First-principles data

InLa₂Te (space group #225) | HSE06 | calculated E_g 0.0 eV
Ba2S3 (space group I41md) | r2SCAN+U, of the electrons alone, at long wavelengths | refr. index 2.213 | birefringence 0.058